First-principles data

When the (Mg(Si) + Ga(Si)) complex in 4H-silicon carbide (4H polytype, charge -1, spin 1, on the hexagonal site of Si and the quasi-cubic site of Si, about C1 symmetry, nucleus: C with 3 Si at 1.85 to 1.87 Å and 1 Mg at 2.16 Å, 3.53 Å from the atom with the most spin) is calculated with HSE06 (remark: the ground state is unsure), the smallest-magnitude principal component of the carbon-13 HFC tensor is -2.56 MHz, the ¹³C hyperfine tensor eigenvalue with the second-largest absolute value is -3.17 MHz, the largest-magnitude principal value of the ¹³C hyperfine tensor is 71.7 MHz and the core-polarization correction to the ¹³C Fermi-contact hyperfine coupling is -28.8 MHz.
When As on C's site next to interstitial C in C [Fd-3m] (charge 0, spin 1/2, about Cs symmetry, nucleus: C with 4 C at 1.45 to 1.59 Å, 2.27 Å from the atom with the most spin, mean of 2 alike) is calculated with HSE06 (remark: its atoms moved far from the named sites), the smallest-magnitude principal component of the carbon-13 HFC tensor is 26.8 MHz, the ¹³C hyperfine tensor eigenvalue with the second-largest absolute value is 27.5 MHz, the largest-magnitude principal value of the ¹³C hyperfine tensor is 37.6 MHz and the core-polarization correction to the ¹³C Fermi-contact hyperfine coupling is -2.68 MHz.